CdB₂PbO₆ (space group No. 148) by PBEsol -> formation energy -1.8 eV/atom
GaZr₂Mg (space group No. 123) by PBEsol -> formation energy -0.3 eV/atom
Zr2VTa (space group R-3m) by r2SCAN (remark: not the ground state) -> formation energy 0.2 eV/atom
Ru₄MoY₃ (space group No. 123) by PET-OMat-S (machine-learned potential) -> formation energy -0.1 eV/atom
NbTiHfN₃ (space group No. 107) by HSE06 -> formation energy -1.6 eV/atom
Ni₂Sc₂Te (space group No. 187) by r2SCAN -> formation energy -0.7 eV/atom
BiAg₂AsO₆ (space group No. 5) by PBEsol -> formation energy -0.7 eV/atom
β-NbBiO₄ by N12 (remark: doubtful: it includes the strain energy of another functional's geometry) -> formation energy -2.1 eV/atom
PbSnZn2Te4 (space group I-4) by PET-OMAD-S (machine-learned potential) -> formation energy -0.2 eV/atom
Rb3TaS2Se2 (space group Fmm2) by PBEsol -> formation energy -1.2 eV/atom
HgMgO₂ (space group No. 59) by LDA -> formation energy -1.7 eV/atom
Al₅CuNi₂ (space group No. 6) by LDA (remark: doubtful: it includes the strain energy of another functional's geometry) -> formation energy -0.3 eV/atom